First-principles data

Q: What does PBEsol on HSE06 geometries give for Pd on Ti's site in rutile TiO2 (space group P42/mnm) (charge -2, spin 1, about D2h symmetry)?
A: The N↑ − N↓ summed over all O atoms is 0.56 electrons, the N↑ − N↓ summed over all Pd atoms is 1.07 electrons and the N↑ − N↓ summed over all Ti atoms is 0.38 electrons.

Task: estimate the DD-PBE0 on HSE06 geometries result for the point defect Ru$_{Zr}$ in monoclinic zirconium dioxide (space group P2$_1$/c, #14) (charge -3, spin 1/2, about C1 symmetry) (remark: this charge is never the stable one).
Answer: N↑ − N↓ summed over all O atoms 0.12 electrons, N↑ − N↓ summed over all Ru atoms 0.92 electrons and N↑ − N↓ summed over all Zr atoms -0.04 electrons

Task: estimate the HSE06 result for Tc on Zn's site in zincite (ZnO) (charge +3, spin 1, about C3v symmetry).
Answer: N↑ − N↓ summed over all O atoms 0.41 electrons, N↑ − N↓ summed over all Tc atoms 1.53 electrons and N↑ − N↓ summed over all Zn atoms 0.05 electrons